{"compound": "F-terminated α-cristobalite SiO2(101) (4.9 F nm⁻²)", "system": "etch step (*O)3SiF + HF(g) + NH3(g) → (*O)2SiF2 + *OH + NH3(g) (HF breaking the Si-O back bond, with NH3 as the proton's relay), periodic slab with a lateral area of 1.63 nm²", "method": "r²SCAN+rVV10", "remark": "not checked against measurements", "co-adsorption energy of the two reactant molecules (negative if bound) [eV]": -1.16, "overall reaction energy (isolated reactants to isolated products) [eV]": -0.41, "final-state energy relative to the separated reactants (products still adsorbed) [eV]": -0.94, "energy required to desorb the volatile reaction product [eV]": 0.54}